DFT results

trigonal SrMg2N2 (P-3m1) by MGGAC → computed band gap 2.64 eV